SrAlB2O6 (R-3), at 6 GPa
functional: GGA-PBEsol
electronic density of states near the Fermi level (within about 0.2 eV): 0.910 states/eV per atom

La2Al2Pb3Ge (P3m1), +0.8% uniaxial strain along [11-20]
functional: HSE
electronic density of states near the Fermi level (within about 0.2 eV): 0.419 states/eV per atom
E_strained − E_unstrained: 0.356 meV/atom
σ_uniaxial (tensile > 0): 0.474 GPa

Re3S5Se (P3m1)
functional: r2SCAN+D3(BJ)
cell volume per atom: 18.6 Å^3/atom

Fe2Sr2NaN3 (Cc), in the NaBa2Fe2N3 lattice
functional: HSE
magnetic moment per atom: 0.00 μB/atom

Pt2Ni3Co3 (Pmmm)
functional: HSE
calculated E_gap: 0.00 eV

NiGe (C2/m), biaxial ε∥ = +1.5%, (001) plane
functional: AM05
calculated E_gap: 0.00 eV

TaBiSr2O6 (Fm-3m)
functional: HSE
calculated E_gap: 3.33 eV

BiSnAu2 (R-3m)
functional: GGA-PBEsol
cell volume per atom: 23.6 Å^3/atom